{"compound": "o-hafnium(IV) oxide", "space_group": "Pca2_1", "system": "substitutional W on the Hf site (W_{Hf}), charge 0, spin 1, about C1 symmetry, nucleus: Hf with 7 O at 2.03 to 2.27 Å, 3.39 Å from the atom with the most spin", "method": "DD-PBE0 on HSE06 geometries", "remark": "hardly checked against measurements for such a metal; the electron may be partly the host's own; the isotropic part lacks core polarization", "isotropic ¹⁷⁷Hf hyperfine coupling a [MHz]": 6.56, "axial ¹⁷⁷Hf hyperfine coupling b (A∥ = a + 2b) [MHz]": 0.27}
{"compound": "HfZrO4", "space_group": "Pc", "system": "F on O's site next to N on O's site, polar orthorhombic phase, Hf and Zr in alternate (001) planes, charge -1, spin 1/2, on the O site with 1 Hf and 2 Zr at a mean 2.11 Å and the O site with 2 Hf and 2 Zr at a mean 2.19 Å, about C1 symmetry, nucleus: Hf with 7 O at 2.06 to 2.23 Å, 3.38 Å from the atom with the most spin", "method": "r2SCAN on HSE06 geometries", "remark": "hardly checked against measurements for such a metal; the isotropic part lacks core polarization", "isotropic ¹⁷⁷Hf hyperfine coupling a [MHz]": 21.4, "axial ¹⁷⁷Hf hyperfine coupling b (A∥ = a + 2b) [MHz]": -0.83}
{"compound": "hafnon (hafnium(IV) silicate)", "system": "Al–Ti complex (Al_{Si}–Ti_{Hf}), charge +1, spin 1, about C1 symmetry, nucleus: Hf with 8 O at 2.05 to 2.29 Å, 2.2 Å from the atom with the most spin", "method": "PBEsol on HSE06 geometries", "remark": "hardly checked against measurements for such a metal; the isotropic part lacks core polarization", "isotropic ¹⁷⁷Hf hyperfine coupling a [MHz]": -4.95, "axial ¹⁷⁷Hf hyperfine coupling b (A∥ = a + 2b) [MHz]": -0.19}
{"compound": "theta-aluminum(III) oxide", "system": "Hf–Si complex (Hf_{Al}–Si_{Al}), charge +1, spin 1/2, on the Al site with 4 O at a mean 1.77 Å and the Al site with 6 O at a mean 1.93 Å, about Cs symmetry, nucleus: Hf with 6 O at 2.03 to 2.25 Å, part of the defect and with the most spin", "method": "r2SCAN on HSE06 geometries", "remark": "hardly checked against measurements for such a metal; this charge is never the stable one; the orbital term is left out, and may be large; the isotropic part lacks core polarization", "isotropic ¹⁷⁷Hf hyperfine coupling a [MHz]": 231, "axial ¹⁷⁷Hf hyperfine coupling b (A∥ = a + 2b) [MHz]": -9.13}
{"compound": "α-quartz silicon(IV) oxide", "space_group": "P3_221", "system": "Hf–S complex (Hf_{Si}–S_{O}), charge +3, spin 1/2, about C1 symmetry, nucleus: Hf with 6 O at 1.89 to 2.56 Å, part of the defect, 3.84 Å from the atom with the most spin", "method": "HSE06", "remark": "the isotropic part lacks core polarization", "isotropic ¹⁷⁷Hf hyperfine coupling a [MHz]": -0.90, "axial ¹⁷⁷Hf hyperfine coupling b (A∥ = a + 2b) [MHz]": 0.19}